wurtzite AlN with Ga on 12.5% of the cation sites and Gd on 12.5% of the cation sites (stress-free, one quasi-random Al36Ga6Gd6N48 cell) was studied in r2SCAN+rVV10, where its stiffened longitudinal acoustic velocity along c equals 8.58 km/s.

Within LDA, Lu-doped wurtzite GaN with Lu on 8.33% of cation sites ((0001) growth plane, +3% biaxial strain, disorder represented by a single quasi-random Ga44Lu4N48 supercell) (remark: not checked against measurements) is found to have a stiffened longitudinal acoustic velocity along c of 6.97 km/s.

La-doped wurtzite GaN with La on 33.3% of cation sites ((0001) growth plane, +3% biaxial strain, disorder represented by a single quasi-random Ga32La16N48 supercell) was studied in r2SCAN+rVV10 (remark: not checked against measurements), where its stiffened longitudinal acoustic velocity along c equals 5.89 km/s.

In-doped wurtzite GaN with In on 50% of cation sites (fully relaxed, single Ga24In24N48 SQS) was studied in LDA (remark: not checked against measurements), where its stiffened longitudinal acoustic velocity along c equals 6.79 km/s.

Within LDA, wurtzite-type Zn0.67Mg0.33O containing Sc at 4.17% of cation sites and charge-balancing cation vacancies at 2.08% of cation sites (fully relaxed, single Zn29Mg16Sc2O48 SQS) (remark: not checked against measurements) is found to have a stiffened longitudinal acoustic velocity along c of 6.54 km/s.

Within r2SCAN+rVV10, Gd-doped wurtzite AlN with Gd on 8.33% of cation sites ((0001) growth plane, +2% biaxial strain, disorder represented by a single quasi-random Al44Gd4N48 supercell) (remark: not checked against measurements) is found to have a stiffened longitudinal acoustic velocity along c of 9.31 km/s.

Within LDA, wurtzite-structure Al0.67Sc0.33N containing 2.08 at.% magnesium and 2.08 at.% hafnium relative to total cations (fully relaxed, single Al30Sc16HfMgN48 SQS) is found to have a stiffened longitudinal acoustic velocity along c of 8.18 km/s.

the wurtzite polymorph of Al0.75Sc0.25N with P substituting for 2.08 of every 100 anions (fully relaxed, single Al36Sc12PN47 SQS) was studied in HSE06, where its stiffened longitudinal acoustic velocity along c equals 9.35 km/s.